Calculated properties

compound  space group  method  result
Os2ReO6  #14  r2SCAN meta-GGA  site magnetic moment (max.) 1.01 μB; Js 0.00 T; absolute spin polarisation at the Fermi level 0.0 %; lowest energy among non-FM spin configurations, referenced to FM -23 meV per magnetic atom
Li13Ni2N5  P-3m1  r2SCAN meta-GGA  atomic volume 10.8 Å³/atom
Li3RhSi  #160  r2SCAN+rVV10  atomic volume 13.3 Å³/atom
DyIr3B2  #191  DFT (PBE)  atomic volume 13.5 Å³/atom
Mn2ZnAs2  P42/nmc  r2SCAN+rVV10  heat of formation -0.34 eV per atom
La2CdAl3  #166  r2SCAN meta-GGA  atomic volume 23.2 Å³/atom
CsC8P  P-1  r2SCAN+rVV10  calculated band-gap energy 0.53 eV
Mg2MoO4Cl2  #38  DFT (PBE)  calculated minimum direct band gap 4.16 eV